First-principles data

- SiF3–OGe(OH)3 molecule in water, before any attack on the bond shown by the dash: ωB97M-V/SMD//B3LYP-D4 Si-O Wiberg bond order (bond to the leaving group) 0.82, intrinsic atomic orbital charge on the central Si 2.15 e, intrinsic atomic orbital charge on the leaving O -0.99 e, HOMO energy -11.850 eV, LUMO energy (may be a diffuse state) 0.317 eV
- the third intermediate in the aqueous cleavage of the Si-O bond of SiF2-O in the ring SiF2O(SiH2O)2 (a cluster model of strained SiO2) by HF2⁻, 3 further explicit waters, etchant at 1 mol/L, associative path; at this point: adduct: ωB97M-V/SMD//B3LYP-D4 Si-O Wiberg bond order (bond to the leaving group) 0.33, intrinsic atomic orbital charge on the central Si 1.94 e, intrinsic atomic orbital charge on the leaving O -0.85 e
- second intermediate in the aqueous cleavage of the Si-O bond of Si(OH)3-OSiH3 (a cluster model of SiO2) by two HF, 3 further explicit waters, etchant at 1 mol/L, its parts already together, associative path; at this point: adduct: ωB97M-V/SMD//B3LYP-D4 Si-O Wiberg bond order (bond to the leaving group) 0.41, intrinsic atomic orbital charge on the central Si 1.93 e, intrinsic atomic orbital charge on the leaving O -0.86 e, Si-F Wiberg bond order (new bond) 0.52
- fourth transition state in the aqueous cleavage of the Si-O bond of Si(OSiH3)F2-OSiH3 (a cluster model of SiO2) by H2F3⁻, 3 further explicit waters, etchant at 1 mol/L, associative path; at this point: Si-O breaks: ωB97M-V/SMD//B3LYP-D4 Si-O Wiberg bond order (bond to the leaving group) 0.07, intrinsic atomic orbital charge on the central Si 2.01 e, intrinsic atomic orbital charge on the leaving O -0.87 e
- the second transition state in the aqueous cleavage of the Si-O bond of Si(CH3)(OH)2-OSiH3 (a cluster model of a low-k organosilicate) by water (helped by ethylenediamine), 3 further explicit waters, etchant at 1 mol/L, associative path; at this point: Si-O breaks: ωB97M-V/SMD//B3LYP-D4 Si-O Wiberg bond order (bond to the leaving group) 0.24, intrinsic atomic orbital charge on the central Si 1.78 e, intrinsic atomic orbital charge on the leaving O -1.04 e
- intermediate in the aqueous cleavage of the Si-O bond of SiF3-OSi(OH)F2 (a cluster model of SiO2) by acid hydrolysis with H3O⁺, 3 further explicit waters, etchant at 1 mol/L, associative path; at this point: adduct: ωB97M-V/SMD//B3LYP-D4 Si-O Wiberg bond order (bond to the leaving group) 0.65, intrinsic atomic orbital charge on the central Si 2.07 e, intrinsic atomic orbital charge on the leaving O -1.03 e
- first transition state in the aqueous cleavage of the Si-O bond of SiF3-OSi(OH)F2 (a cluster model of SiO2) by acid hydrolysis with H3O⁺, 3 further explicit waters, etchant at 1 mol/L, associative path; at this point: Si-O forms: ωB97M-V/SMD//B3LYP-D4 Si-O Wiberg bond order (bond to the leaving group) 0.71, intrinsic atomic orbital charge on the central Si 2.10 e, intrinsic atomic orbital charge on the leaving O -1.02 e, Si-O Wiberg bond order (forming bond) 0.22
- second transition state in the aqueous cleavage of the Si-O bond of SiF-O at a corner of the cube Si8O12, whose other corners bear H (a cluster model of SiO2) by H3PO4, 3 further explicit waters, etchant at 1 mol/L, associative path; at this point: Si-O breaks and H transfer: ωB97M-V/SMD//B3LYP-D4 Si-O Wiberg bond order (bond to the leaving group) 0.37, intrinsic atomic orbital charge on the central Si 1.93 e, intrinsic atomic orbital charge on the leaving O -0.89 e
- third transition state in the aqueous cleavage of the Si-O bond of Si(OH)3-OB(OH)3⁻ (a cluster model of borosilicate glass) by water (helped by H3PO4), 3 further explicit waters, etchant at 1 mol/L, associative path; at this point: Si-O breaks: ωB97M-V/SMD//B3LYP-D4 Si-O Wiberg bond order (bond to the leaving group) 0.21, intrinsic atomic orbital charge on the central Si 1.90 e, intrinsic atomic orbital charge on the leaving O -0.74 e
- Si(OSiH3)(OH)2–OSiH3 molecule in water, before any attack on the bond shown by the dash: ωB97M-V/SMD//B3LYP-D4 Si-O Wiberg bond order (bond to the leaving group) 0.73, intrinsic atomic orbital charge on the central Si 1.96 e, intrinsic atomic orbital charge on the leaving O -1.02 e, HOMO energy -11.099 eV, LUMO energy (may be a diffuse state) 0.637 eV
- third intermediate in the aqueous cleavage of the Si-O bond of SiF3-OSiH3 (a cluster model of SiO2) by water (helped by NH4⁺), 3 further explicit waters, etchant at 1 mol/L, associative path; at this point: adduct: ωB97M-V/SMD//B3LYP-D4 Si-O Wiberg bond order (bond to the leaving group) 0.41, intrinsic atomic orbital charge on the central Si 2.03 e, intrinsic atomic orbital charge on the leaving O -0.86 e
- third transition state in the aqueous cleavage of the Si-O bond of SiF3-OPO(OH)2 (a cluster model of phosphosilicate glass) by HF, 3 further explicit waters, etchant at 1 mol/L, associative path; at this point: H transfer: ωB97M-V/SMD//B3LYP-D4 Si-O Wiberg bond order (bond to the leaving group) 0.33, intrinsic atomic orbital charge on the central Si 2.01 e, intrinsic atomic orbital charge on the leaving O -0.84 e
- second intermediate in the aqueous cleavage of the Si-O bond of SiH2(OH)-OSiH3 (a cluster model of hydrogen silsesquioxane) by HF, 3 further explicit waters, etchant at 1 mol/L, associative path; at this point: adduct: ωB97M-V/SMD//B3LYP-D4 Si-O Wiberg bond order (bond to the leaving group) 0.30, intrinsic atomic orbital charge on the central Si 1.42 e, intrinsic atomic orbital charge on the leaving O -0.86 e, Si-F Wiberg bond order (new bond) 0.52
- Int2 (Si(OSiH3)2(OH)-OH + HF, Si–O cleavage, SiO2 cluster model, aq.), 3 further explicit waters, etchant at 1 mol/L, associative path; at this point: adduct: ωB97M-V/SMD//B3LYP-D4 Si-O Wiberg bond order (bond to the leaving group) 0.42, intrinsic atomic orbital charge on the central Si 1.92 e, intrinsic atomic orbital charge on the leaving O -0.72 e, Si-F Wiberg bond order (new bond) 0.49
- the first transition state in the aqueous cleavage of the Si-O bond of Si(OH)2F-OSiH3 (a cluster model of SiO2) by OH⁻, no further explicit waters, etchant at 1 mol/L, associative path; at this point: Si-O forms and H transfer: ωB97M-V/SMD//B3LYP-D4 Si-O Wiberg bond order (bond to the leaving group) 0.71, intrinsic atomic orbital charge on the central Si 1.97 e, intrinsic atomic orbital charge on the leaving O -1.02 e, Si-O Wiberg bond order (forming bond) 0.16
- first transition state in the aqueous cleavage of the Si-O bond of Si(OH)3-OSiH3 (a cluster model of SiO2) by H2O2 (keeping its O-O bond), 3 further explicit waters, etchant at 1 mol/L, associative path; at this point: Si-O forms and H transfer: ωB97M-V/SMD//B3LYP-D4 Si-O Wiberg bond order (bond to the leaving group) 0.60, intrinsic atomic orbital charge on the central Si 1.88 e, intrinsic atomic orbital charge on the leaving O -1.04 e, Si-O Wiberg bond order (forming bond) 0.37
- first intermediate in the aqueous cleavage of the Si-O bond of Si(OH)2F-OSiH3 (a cluster model of SiO2) by water (helped by acetic acid), 3 further explicit waters, etchant at 1 mol/L, associative path; at this point: adduct: ωB97M-V/SMD//B3LYP-D4 Si-O Wiberg bond order (bond to the leaving group) 0.69, intrinsic atomic orbital charge on the central Si 1.93 e, intrinsic atomic orbital charge on the leaving O -1.02 e
- first transition state in the aqueous cleavage of the Si-O bond of Si(OH)2-O in the ring Si(OH)2O(SiH2O) (a cluster model of strained SiO2) by HF2⁻, 3 further explicit waters, etchant at 1 mol/L, associative path; at this point: Si-F forms and H transfer: ωB97M-V/SMD//B3LYP-D4 Si-O Wiberg bond order (bond to the leaving group) 0.60, intrinsic atomic orbital charge on the central Si 1.90 e, intrinsic atomic orbital charge on the leaving O -1.06 e, Si-F Wiberg bond order (forming bond) 0.15
- first transition state for Si-O bond cleavage by H3PO4 with H3O⁺ in the SiO2 cluster model Si(OSiH3)F2-OSiH3 in water, 3 further explicit waters, etchant at 1 mol/L, its parts already together, associative path; at this point: Si-O forms: ωB97M-V/SMD//B3LYP-D4 Si-O Wiberg bond order (bond to the leaving group) 0.75, intrinsic atomic orbital charge on the central Si 2.00 e, intrinsic atomic orbital charge on the leaving O -1.01 e, Si-O Wiberg bond order (forming bond) 0.21
- transition state in the aqueous cleavage of the Si-O bond of Si(CH3)3-OSi(CH3)2(OSi(CH3)3) by acid hydrolysis with H3O⁺, 3 further explicit waters, etchant at 1 mol/L, direct path with no adduct; at this point: Si-O forms and Si-O breaks: ωB97M-V/SMD//B3LYP-D4 Si-O Wiberg bond order (bond to the leaving group) 0.46, intrinsic atomic orbital charge on the central Si 1.51 e, intrinsic atomic orbital charge on the leaving O -0.82 e, Si-O Wiberg bond order (forming bond) 0.17
- Int2 (SiF3-OSi(OH)2F + HF, Si–O cleavage, SiO2 cluster model, aq.), 3 further explicit waters, etchant at 1 mol/L, associative path; at this point: adduct: ωB97M-V/SMD//B3LYP-D4 Si-O Wiberg bond order (bond to the leaving group) 0.59, intrinsic atomic orbital charge on the central Si 1.98 e, intrinsic atomic orbital charge on the leaving O -1.03 e
- first transition state in the aqueous cleavage of the Si-O bond of SiF2-O in the ring SiF2O(SiH2O)4 (a cluster model of SiO2) by HF with H3O⁺, 3 further explicit waters, etchant at 1 mol/L, its parts already together, associative path; at this point: Si-F forms and H transfer: ωB97M-V/SMD//B3LYP-D4 Si-O Wiberg bond order (bond to the leaving group) 0.74, intrinsic atomic orbital charge on the central Si 2.03 e, intrinsic atomic orbital charge on the leaving O -1.01 e, Si-F Wiberg bond order (forming bond) 0.18
- the second transition state in the aqueous cleavage of the Si-O bond of Si(NH2)2(OH)-OSiH3 (a cluster model of silicon oxynitride) by HF, 3 further explicit waters, etchant at 1 mol/L, associative path; at this point: 2 H transfers: ωB97M-V/SMD//B3LYP-D4 Si-O Wiberg bond order (bond to the leaving group) 0.65, intrinsic atomic orbital charge on the central Si 1.81 e, intrinsic atomic orbital charge on the leaving O -1.03 e
- second transition state in the aqueous cleavage of the Si-O bond of Si(CH2Cl)(OH)2-OSiH3 (a cluster model of a low-k film or a silane's monolayer) by water (helped by H3PO4), 3 further explicit waters, etchant at 1 mol/L, associative path; at this point: Si-O breaks and H transfer: ωB97M-V/SMD//B3LYP-D4 Si-O Wiberg bond order (bond to the leaving group) 0.38, intrinsic atomic orbital charge on the central Si 1.78 e, intrinsic atomic orbital charge on the leaving O -0.92 e